Simulation summary

free-standing wz-GaN(11-20) (bulk space group P6_3mc, thickness of 10 cation layers) (1 H2O(ads) per side per cell, cell area 29 Å²) was studied in PBEsol on r2SCAN+rVV10 geometries (remark: the same calculation in r2SCAN+rVV10 missed its lab check), where its surface formation energy (mean of both faces, relative to the crystal and free H2O at 0 K) equals 0.74 J/m^2 and its E_ads per H2O on the clean slab (negative if exothermic) equals -2.006 eV. a t-ZrO2 (100) slab in vacuum (P42/nmc, 7 cation layers) (Miller indices referred to a 3.6 × 3.6 × 5.2 Å cell, clean surface) was studied in HSE06 on r2SCAN+rVV10 geometries (remark: not checked against measurements), where its surface formation energy (mean of both faces) equals 1.39 J/m^2, its energy above the bulk monoclinic (P21/c) polymorph equals 557.5 meV per cation, its polymorph energy of the bulk from which the slab was cut, measured from the monoclinic (P21/c) bulk equals 95.3 meV per cation and its vacuum-level difference ΔE_vac between the two sides (absolute value) equals 0.01 eV. Within PBEsol on r2SCAN+rVV10 geometries, a slab model of the monoclinic Hf0.5Zr0.5O2 (010) surface (P21/c, free-standing, 6 cation layers) (alternate-plane Hf/Zr ordering, 1×2 lateral supercell, bare surfaces) (remark: not checked against measurements) is found to have a surface formation energy (mean of both faces) of 1.40 J/m^2, an energy above the bulk monoclinic (P21/c) polymorph of 385.7 meV per cation and a vacuum-level difference ΔE_vac between the two sides (absolute value) of 0.02 eV. Within one-shot HSE06 on r2SCAN+rVV10 orbitals and geometries, a slab model of the monoclinic HfO2 (111) surface (P21/c, free-standing, 5 cation layers) (NH substituted for O on both faces, 4 per face per 49 Å² cell) (remark: not checked against measurements) is found to have a surface formation energy (mean of both faces, relative to the crystal and free NH3 and H2O at 0 K) of 2.68 J/m^2, an energy with respect to the bulk monoclinic (P21/c) phase and isolated NH3 and H2O molecules at 0 K of 814.0 meV per cation and a ΔE per O → NH substitution vs. the bare slab (NH3 in, H2O out, negative if favorable) of 1.011 eV. Within r2SCAN+rVV10, a freestanding corundum-type Al2O3 (α phase, R-3c) nanosheet with (0001) faces and a thickness of 6 cation layers (Miller indices referred to a 4.8 × 4.8 × 13.0 Å cell, clean surface) (remark: not checked against measurements) is found to have a surface formation energy (mean of both faces) of 2.15 J/m^2, an energy relative to the bulk α (corundum, R-3c) phase of 436.9 meV per cation and a vacuum-level difference ΔE_vac between the two sides (absolute value) of 0.01 eV. Within HSE06 on r2SCAN+rVV10 geometries, the 6-cation-layer unsupported (112) slab of anatase TiO2 (space group I41/amd) (3 HF(ads) per side per cell, cell area 29 Å²) (remark: not checked against measurements) is found to have a surface formation energy (mean of both faces, relative to the crystal and free HF at 0 K) of -0.94 J/m^2 and an E_ads per HF on the clean slab (negative if exothermic) of -1.099 eV. Within r2SCAN+rVV10, a free-standing (001) film of 4 cation layers cut from β (C2/m) Ga2O3 (indexed on a 12.2 × 3.0 × 5.8 Å cell, bare) (remark: not checked against measurements; it may have no barrier to the lower form; only metastable) is found to have a surface formation energy (mean of both faces) of 2.08 J/m^2, an energy relative to the bulk β (C2/m) phase of 605.1 meV per cation, an excess energy over the most stable geometry identified for the same slab of 112 meV per cation and a vacuum-level difference ΔE_vac between the two sides (absolute value) of 1.42 eV. The (0001) facet of Al5 W1 (P6322) (outer planes as cut: Al2W/Al3/Al2W/Al3 at depths of 0.0/2.2/4.4/6.6 Å) was studied in rev-vdW-DF2 (remark: not checked against measurements), where its surface formation energy (at mid-range chemical potentials) equals 2.13 J/m^2, its surface formation energy (Al-poor limit) equals 2.05 J/m^2 and its surface formation energy (Al-rich limit) equals 2.20 J/m^2. free-standing wz-AlN(10-10) (bulk space group P6_3mc, thickness of 6 cation layers) (3 adsorbed H2O per face in a 2×1 cell (31 Å²)) was studied in r2SCAN on r2SCAN+rVV10 geometries (remark: the same calculation in r2SCAN+rVV10 missed its lab check), where its surface formation energy (mean of both faces, relative to the crystal and free H2O at 0 K) equals -1.75 J/m^2 and its E_ads per H2O on the clean slab (negative if exothermic) equals -2.690 eV.